According to DFT (PBEsol), Y substituting for Ba in Ba2CaWS6 in I4/m (1 in 6) (remark: doubtful: the moment doesn't fit the electron count, so bands are partly filled on this k-mesh) has a net spin moment of the cell of 0.553 μB and a largest spin moment on one atom of 0.125 μB.
At the optB86b-vdW level, Bi incorporated on the Se sublattice (site 2 of 3) in In4Se3S in P3m1 (8.33% Bi) (remark: doubtful: the moment doesn't fit the electron count, so bands are partly filled on this k-mesh) shows a net spin moment of the cell of 0.556 μB and a largest spin moment on one atom of 0.223 μB.
According to LDA+U, a neutral O interstitial in ZrTiO4 in Pmma (48-atom cell) has a net spin moment of the cell of 2 μB and a largest spin moment on one atom of 1.031 μB.
At the r2SCAN meta-GGA level, Zn incorporated on the Ga sublattice in Sc2GaAlO6 in R3 (1 in 4) shows a net spin moment of the cell of 1 μB and a largest spin moment on one atom of 0.125 μB.